Calculated properties

Within DFT (r2SCAN), ZrTa2SnN (space group P4/nmm) is found to have a magnetization M of 0.00 μB/atom.
NbTlK₂CsO₃F₃ (space group #107) was studied in r2SCAN+rVV10, where its calculated electronic band gap equals 2.24 eV.
Sc2Al2Si2C5 (space group R-3m) was studied in DFT (r2SCAN), where its compression modulus equals 180 GPa.
KBa₇Sr₇Cm(O₂)₁₆ (space group #1) was studied in DFT (r2SCAN), where its compression modulus equals 76 GPa.
Ni₄YCaSi₄ (space group #123) was studied in DFT (r2SCAN), where its average volume per atom equals 14.9 Å³ per atom.
Within HSE06, as a correction to r2SCAN+rVV10, the (101) surface plane of NbNa₃Se₄ (space group #114) (against: InP) (remark: about 1.5 eV more on a face of like energy) is found to have a HSE06 ionisation potential (IP) of 4.81 eV and a HSE06 electron affinity of 2.78 eV.
Within r2SCAN+rVV10, ReCo₃Ag₄Te₁₆ (space group #2) (remark: the magnetic order is undecided) is found to have a magnetization M of 0.02 μB/atom.
Within DFT (r2SCAN), NbTaC (space group #62) is found to have a heat of formation of -0.65 eV per atom.
SnMgNa₂Se₄ (space group #121) was studied in DFT (PBEsol), where its weighted surface energy of the Wulff shape equals 0.26 J/m², its percentage of total facet area from the dominant form in the equilibrium morphology equals 42 %, its flatness of the equilibrium crystal habit equals 1, its elongation of the Wulff polyhedron equals 2.62, its sphericity of the Wulff shape equals 0.84 and its formation energy of a 5 nm nanoparticle equals -0.816 eV per atom.
Within DFT (r2SCAN), ZrTi3O8 (space group C2/c) is found to have a shear modulus of elasticity of 52 GPa and a tensile modulus of 143 GPa.
WTi₆N₈ (space group #225) was studied in DFT (r2SCAN), where its average volume per atom equals 10.0 Å³ per atom.
RaB2O4 (space group Pnnm) was studied in r2SCAN+rVV10, where its average volume per atom equals 12.4 Å³ per atom.
Within r2SCAN+rVV10, Na2Ba3HgPo2Te2 (space group P4/nmm) is found to have a crystal density of 5.78 g/cc, an energy above the convex hull of competing phases of 48 meV per atom and a crystal binding energy relative to isolated atoms of 3.41 eV per atom.
Within DFT (r2SCAN), Ag₃SiO₄ (space group #161) is found to have a shear modulus of elasticity of 23 GPa and a tensile modulus of 65 GPa.
Within DFT (r2SCAN), the (101̄3) surface plane of PdPrSb (space group #194) is found to have a work function Φ of 3.00 eV.
Ta₄LiC₁₄S₈ (space group #143) was studied in r2SCAN+rVV10, where its crystal density equals 5.15 g/cc, its energy above the convex hull of competing phases equals 29 meV per atom, its crystal binding energy relative to isolated atoms equals 6.81 eV per atom and its DOS(EF) equals 0.17 per eV per atom.
Within DFT (r2SCAN), the (101̄0) surface plane of ZrMgAs₂ (space group #164) is found to have a specific surface energy of 0.98 J/m².
Within the study of a defect (r2SCAN+rVV10, against HSE06's band edges), hydrogen at an interstitial site in BeCu₂SiTe₄ (space group #7) is found to have an E_f(defect) at EF = (EV + EC)/2 for the most favorable chemical potentials of 1.42 eV.
WTiO₄ (space group #10) was studied in r2SCAN+U, where its compression modulus equals 242 GPa.
KBaN₂H₃ (space group #11) was studied in vdW-DF3-opt2, where its crystal density equals 3.33 g/cc and its energy above the convex hull of competing phases equals 31 meV per atom.
Within r2SCAN+rVV10, the (111) surface plane of In₂PdI₈ (space group #12) is found to have a specific surface energy of 0.18 J/m².
Within DFT (r2SCAN), the (320) surface plane of BeZnTe₂ (space group #33) is found to have a specific surface energy of 0.32 J/m².
ordered Sr₀.₅Ca₁.₅O₃ (space group #129) was studied in r2SCAN+rVV10, where its average volume per atom equals 13.2 Å³ per atom.
Within DFT (r2SCAN), the (101̄0) surface plane of Pt₃IrSb₄ (space group #164) is found to have a work function Φ of 4.65 eV.
Ru₆Dy₂Ca₃NaSi₆ (space group #99) was studied in DFT (r2SCAN), where its average volume per atom equals 20.5 Å³ per atom.
Within hybrid DFT (HSE06), AlAuI₄ (space group #82) is found to have a calculated electronic band gap of 3.45 eV.
The (211̄) surface plane of Hf₂ThO₆ (space group #14) was studied in DFT (r2SCAN), where its electron affinity (semilocal DFT) equals 2.47 eV and its semilocal ionization energy equals 7.14 eV.
Ta2CTe2 (space group P-3c1) was studied in rev-vdW-DF2, where its crystal density equals 10.29 g/cc, its energy above the convex hull of competing phases equals 12 meV per atom and its DOS(EF) equals 0.21 per eV per atom.
The (101) surface plane of HfCu₂I₆ (space group #14) was studied in r2SCAN+rVV10, where its specific surface energy equals 0.21 J/m².
Mn₃₅Sb₂O₄₀ (space group #2) was studied in r2SCAN+U, where its compression modulus equals 144 GPa.
distorted perovskite strontium hafnium sulfide was studied in DFT (r2SCAN), where its average volume per atom equals 23.2 Å³ per atom.
The (132) surface plane of BeHg₄Se₅ (space group #82) was studied in DFT (r2SCAN), where its specific surface energy equals 0.23 J/m².